Calculated properties

crystal & symmetry & case & method & theoretical E$_{gap}$ [eV] & experiment \\
\hline
SrBi$_2$O$_6$ (strontium bismuth oxide) & #193 & - & HSE06 & 2.55 & SrBi2O6 (P-31m): optical gap 2.0 eV (diffuse reflectance) \\
Ni$_2$AgIn$_2$ intermetallic & - & (11-20)-oriented slab, about 9 Å thick & BEEF-vdW & 0.00 & - \\
olivine Mg$_2$GeO$_4$ & - & - & PBEsol & 3.48 & Mg2GeO4 (spinel, Fd-3m): optical gap 5.1 eV (film, spectroscopic ellipsometry) \\
BeZn$_3$SeTe$_3$ & #8 & - & BLYP & 1.07 & - \\
HfGeO4 & P-421m & - & WC & 2.52 & - \\
ZrNiGe half-Heusler & - & - & HSE06 & 0.83 & - \\
NpCu$_2$Ge$_2$ (neptunium copper germanide) & #139 & (100) facet, 6.0 Å film & LDA & 0.00 & - \\
CrMnSe4 & P2/m & sheet, 1 layer & HSE06 & 0.00 & - \\
ZrMnGe & I4/mmm & (100) surface, 11.3 Å film & HSE06 & 0.00 & - \\
Hf$_2$NiCu$_3$Ga$_2$ intermetallic & #156 & (11-20) facet, 10.3 Å film & HSE06 & 0.00 & - \\
LaAlOSe2 & C2/m & - & r2SCAN & 1.15 & - \\
Cu$_2$CrS$_4$ (copper chromium sulfide) & #111 & - & HSE06 & 1.15 & - \\